First-principles data

Task: estimate the r²SCAN result for a Ga atom (bonded to 4 O at 1.81 to 1.87 Å) (the higher in coupling of 2 such) in amorphous Ga<sub>2</sub>O<sub>3</sub> (defect-free, quenched sample 1) (remark: such values missed their lab check; a learned potential made the glass).
Answer: ⁷¹Ga NMR quadrupolar coupling parameter C_Q 19.2 MHz and asymmetry parameter of the nuclear quadrupole interaction 0.77

Task: estimate the LAK on r2SCAN geometries result for a Ga atom (neighbours O at 1.80, 1.81, 1.86 and 1.94 Å; nearest metal Zn at 3.16 Å; 2.41 Å from the defect) at interstitial H (charge +1; as a hydroxyl; nearest metals Ga at 2.4 Å, Zn at 2.5 Å, Zn at 2.6 Å, Zn at 2.8 Å and Ga at 2.9 Å) in amorphous InGaZnO_x (In/Ga/Zn molar ratio 1/1/2) (remark: such values missed their lab check; a learned potential made the glass).
Answer: ⁷¹Ga NMR quadrupolar coupling parameter C_Q -22.4 MHz and asymmetry parameter of the nuclear quadrupole interaction 0.72

Q: What does LAK on r2SCAN geometries give for a Ga atom (bonded to 5 O at 1.83 to 2.17 Å) in amorphous InGaZnO4 (cooled at 270 K/ps) (defect-free, quenched sample 1) (remark: such values missed their lab check; a learned potential made the glass)?
A: The ⁷¹Ga NMR quadrupolar coupling parameter C_Q is -16.3 MHz.

Q: What does HSE06 on r2SCAN geometries give for a Ga atom (bonded to 4 O; 3.97 Å from the defect) at an O vacancy holding one H (charge +1; as H on metal; the missing O was bonded to 2 In, 1 Ga and 1 Zn; nearest metals In at 2.1 Å, Zn at 2.2 Å, In at 2.2 Å, Ga at 2.5 Å and Zn at 3.0 Å) in amorphous In-Ga-Zn oxide (In:Ga:Zn = 2:1:1) (remark: such values missed their lab check; a learned potential made the glass; the sign means little, as η is near 1)?
A: The ⁷¹Ga NMR quadrupolar coupling parameter C_Q is 20.7 MHz.